Task: estimate the DFT-PBEsol result for Fe₂Rh₅AuAl₄ (space group I4/mmm) (remark: doubtful: the cell and its end members may not have kept one structure).
Answer: E_mix (ref. FeRh₃Al₂ and FeAu₃Al₂, both P4/mmm) 49.90 meV per atom

Q: What does DFT-r2SCAN give for Fe₂Rh₃Au₃Al₄ (space group I4/mmm) (remark: doubtful: it includes the strain energy of another functional's geometry)?
A: The E_mix (ref. FeRh₃Al₂ and FeAu₃Al₂, both P4/mmm) is 46.16 meV per atom.